formula; space group; case; experiment; functional; remark; result
tetragonal ZrTi2V2N5; I4/mmm, no. 139; -; -; SG4; doubtful: it includes the strain energy of another functional's geometry; heat of formation -1.50 eV/atom
orthorhombic BaMg5Ga2; Immm, no. 71; -; -; r2SCAN; -; volume 25.0 Å3/atom
orthorhombic U4Co3PtSn2; Amm2, no. 38; -; -; rVV10; -; calculated band gap 0.00 eV
orthorhombic Mg6ZnGa; Amm2, no. 38; In on the Ga site (InGa), substituted fraction x = 1/8; -; r2SCAN; -; ΔE_sub -0.10 eV
monoclinic BaCoS2O8; C2/m, no. 12; -; -; TM; -; "max. atomic spin moment m_s 2.696 Bohr magnetons; median optical excitation energy 11.38 eV"
SrTiO3; P21/m; -; SrTiO3 (Pm-3m): formation enthalpy -1672.4 kJ/mol (298 K); OFR2; doubtful: it includes the strain energy of another functional's geometry; heat of formation -3.22 eV/atom
monoclinic Lu2SiGeO7; Cm, no. 8; -; -; r²SCAN-L; -; volume 13.1 Å3/atom
tetragonal Sc5InAl2; I4/mcm, no. 140; neutral Sc vacancy (VSc) (12-fold site), 32-atom host supercell, chemical potentials taken from the elemental phases; -; r2SCAN; -; formation enthalpy 2.32 eV
tetragonal U2Co2Al; P4/mbm, no. 127; (100) surface plane, 10.5 Å thin film; -; LDA; doubtful: it includes the strain energy of another functional's geometry; specific surface energy 2.50 J/m2
orthorhombic Pt5In; Cmmm, no. 65; -; -; r²SCAN-L; -; electronic density of states near the Fermi level (within about 0.2 eV) 0.925 states/eV per atom
tetragonal Rh8Sn; I4/mmm, no. 139; (001) surface plane, 7.7 Å thin film; -; HSE06; doubtful: it includes the strain energy of another functional's geometry; specific surface energy 2.27 J/m2
rhombohedral CdAlSbSe; R3m, no. 160; (11-20) surface plane, 6.5 Å thin film; -; HSE12s; -; ionisation energy 5.62 eV